HSE06 gives Ca3SiO [Imma] (+2% biaxial strain in the (001) plane) a distance from Ca to its farthest first-shell neighbor of 2.409 Å and a (001) out-of-plane strain of -0.844 %.
r2SCAN gives BaCaZnBi2 [No. 36] ((001) biaxial strain, ε = +0.5%) a distance from Ca to its farthest first-shell neighbor of 3.287 Å and a (001) out-of-plane strain of -0.317 %.
r2SCAN gives BaCaMo4O8 [No. 38] a distance from Ca to its farthest first-shell neighbor of 2.611 Å.
HSE06 gives Ca2SnO4 [No. 55] a distance from Ca to its farthest first-shell neighbor of 2.786 Å.
HSE06 predicts that Ca3Al2As4 [C2/c] (-2.4% biaxial strain in the (010) plane) has a distance from Ca to its farthest first-shell neighbor of 3.725 Å and a (010) out-of-plane strain of 1.172 %.